Simulation summary

| crystal | symmetry | case | method | remark | result |
|---|---|---|---|---|---|
| SrAlSiH(10-10) surface | P3m1 | outermost layer AlH, subsurface Si, from the bulk band edges | HSE06 | - | ionization potential (IP) 5.75 eV |
| LaCu2Si2 | I4/mmm | (001) surface, ending in half a plane of La over Si | r2SCAN | - | surface formation energy 1.70 J m⁻² |
| cubic zirconium(IV) nitride | - | silicon-on-nitrogen substitution (Si$_\text{N}$), chemical potentials set by the host's decomposition products | r2SCAN with HSE06 band edges | further charges may be stable | formation energy E$_f$ of the defect with charge +3 for a Fermi level at the top of the valence band 6.37 eV; formation energy E$_f$ of the defect with charge +2 for a Fermi level at the top of the valence band 7.79 eV; formation energy E$_f$ of the defect with charge +1 for a Fermi level at the top of the valence band 8.47 eV; formation energy E$_f$ of the defect with charge 0 for a Fermi level at the top of the valence band 10.00 eV; formation energy E$_f$ of the defect with charge -1 for a Fermi level at the top of the valence band 11.18 eV |
| CeIr2Si2 | I4/mmm | (103) surface, ending in Ir over Si, pattern: 1 of 2 that end so | r2SCAN | - | surface formation energy 1.68 J m⁻² |
| ε-bismuth oxide | - | magnesium-on-bismuth substitution (Mg$_\text{Bi}$) | r2SCAN with HSE06 band edges | - | no-phonon line energy for electron trapping by the defect in charge state 0 2.55 eV; Franck–Condon relaxation energy on electron trapping by the 0 charge state 1.24 eV; mean phonon energy of the q → q − 1 electron-capture transition with q = 0 42 meV; lower bound on the HR factor for electron capture at charge 0 29.8; classical CC-diagram barrier to nonradiative electron trapping by a defect of charge 0 0.34 eV; peak photon energy emitted if electron capture by the 0 charge state is radiative 1.31 eV |
| Cu$_2$In$_2$Se$_3$S | C2 | hydrogen at an interstitial site (H$_\text{i}$) | r2SCAN with HSE06 band edges | - | E(+/0) - E$_{VBM}$ 0.87 eV; E$_{CBM}$ - E(+/0) 0.01 eV |
| thortveitite-type calcium pyroarsenate(010) surface | - | outermost layer Ca, subsurface 2 O | r2SCAN | - | occupied surface-state energy relative to the VBM 0.26 eV; isotropic part of the surface stress tensor (positive for tension) 0.3 N/m |
| NpS$_2$I$_2$ | C2/m | - | r2SCAN+rVV10 | - | ionization potential (IP) of the isolated layer 6.26 eV; 1L electron affinity 5.27 eV; monolayer thickness t (top to bottom atomic plane) 4.06 Å; bulk interlayer spacing 6.99 Å; distance of closest approach between atoms of different layers 4.00 Å |
| LiAlTe2 | I-42d | F on Te's site, in the growth that favours it most | r2SCAN+rVV10 with HSE06 band edges | - | defect formation energy with E$_F$ halfway between the VBM and CBM 2.07 eV |
| Ni$_3$Al$_4$ | Ia-3d | neutral nickel vacancy defect (Vac$_\text{Ni}$), Ni-rich | r2SCAN | - | formation energy E$_f$ 1.78 eV |
| LuBiO$_3$ | C2/c | chlorine-on-oxygen substitution (Cl$_\text{O}$), 8f (0.17, 0.46, 0.37) | r2SCAN with HSE06 band edges | - | zero-phonon line for hole capture in charge state 0 3.20 eV; relaxation energy for hole capture in charge state 0 1.41 eV; average vibrational quantum for hole capture by a center of charge 0 31 meV; classical energy barrier for hole capture by multiphonon emission at charge 0 0.57 eV; peak emission energy E$_{em}$ for hole capture at charge 0 (if radiative) 1.80 eV; free-to-bound emission linewidth at room temperature (hole capture in charge state 0) 0.67 eV |
| MgZrZn3 | Cmcm | (021) surface, ending in half a plane of Zn over Mg | r2SCAN | - | WF 3.84 eV |
| Ta$_3$Ru$_5$B$_2$(110) surface | P4/mbm | outermost layer B, subsurface TaRu$_2$ and, on the other side, outermost layer 2 Ru, subsurface Ta$_2$Ru$_2$B$_2$ | r2SCAN | - | average surface formation energy 3.19 J m⁻²; average isotropic surface stress (positive = tensile) 1.7 N/m |
| Ta$_2$FeB$_2$(201) surface | P4/mbm | outermost layer B, subsurface Ta | r2SCAN | - | magnetic moment within the atomic spheres of the uppermost Fe atoms 2.23 Bohr magnetons |
| Ga$_7$AlP$_8$ | F-43m | phosphorus self-interstitial (P$_\text{i}$), at the allowed chemical potentials that minimize its formation energy | r2SCAN with HSE06 band edges | - | formation energy E$_f$ of the defect with charge +1 for a Fermi level at the top of the valence band 2.61 eV; formation energy E$_f$ of the defect with charge 0 for a Fermi level at the top of the valence band 3.56 eV; formation energy E$_f$ of the defect with charge -1 for a Fermi level at the top of the valence band 4.85 eV |
| Li2HPO3·H2O | P21/c | H vacancy, site 4e at 0.08 0.74 0.25 | r2SCAN+rVV10 with HSE06 band edges | - | E(+/0) - E$_{VBM}$ 1.00 eV; E$_{CBM}$ - E(+/0) 6.91 eV; E(0/−) - E$_{VBM}$ 2.25 eV; E$_{CBM}$ - E(0/−) 5.67 eV |
| La$_3$CuSiSe$_7$ | P6$_3$ | copper-on-lanthanum antisite defect (Cu$_\text{La}$), at the allowed chemical potentials that minimize its formation energy | r2SCAN+rVV10 with HSE06 band edges | further charges may be stable | formation energy E$_f$ of the defect with charge -1 for a Fermi level at the top of the valence band 2.56 eV; formation energy E$_f$ of the defect with charge -2 for a Fermi level at the top of the valence band 3.37 eV |
| zinc-blende gallium arsenide | F-43m | tin–gallium complex (Sn$_\text{Ga}$–Ga$_\text{As}$) | HSE06 | Ga_As–Sn_Ga(-1) can rearrange into a lower defect; shallow levels aren't counted | minimum stable defect charge q -1 e |
| Cr$_{0.278}$Ta$_{0.722}$Si$_2$ | P6$_2$22 | randomly mixed alloy | r2SCAN | - | formation energy per atom -0.35 eV per atom |
| CaPt$_{0.25}$Ir$_{0.75}$O$_3$ | Cmcm | randomly mixed alloy | r2SCAN | - | average first-neighbour Ir–O interatomic distance 2.02 Å; average first-neighbour Pt–O interatomic distance 2.03 Å |
| Ca3TaO6 | R-3 | (21-31) surface, ending in half a plane of O over O, O, CaO2, 2 Ca, Ta, 2 Ca, CaO2, O, O, 2 O and Ta | r2SCAN | - | WF 4.76 eV |
| Sc2CuAu | Fm-3m | (111) surface, ending in Cu over Sc and, on the other side, ending in Sc over Au | r2SCAN | - | average surface formation energy 1.41 J m⁻²; average isotropic surface stress (positive = tensile) 1.2 N/m |
| MgZnO2 | R-3m | interstitial Zn | r2SCAN with HSE06 band edges | further charges may be stable | number of unpaired spins in charge state +2 0.00; number of unpaired spins in charge state +1 1 |
| clinopyroxene calcium magnesium metasilicate | - | magnesium vacancy defect (Vac$_\text{Mg}$), at the allowed chemical potentials that minimize its formation energy | r2SCAN with HSE06 band edges | further charges may be stable | formation energy E$_f$ of the defect with charge +1 for a Fermi level at the top of the valence band 4.47 eV; formation energy E$_f$ of the defect with charge 0 for a Fermi level at the top of the valence band 5.75 eV; formation energy E$_f$ of the defect with charge -1 for a Fermi level at the top of the valence band 6.39 eV; formation energy E$_f$ of the defect with charge -2 for a Fermi level at the top of the valence band 8.88 eV |